Simulation summary

We ran RPBE//rev-vdW-DF2 on CCHCHC(CC)CC adsorbed on Ru(10-11) (remark: the same calculation in rev-vdW-DF2 missed its lab check) and found that its ΔE_form (ref. CH4(g) and H2(g)) is 11.01 eV.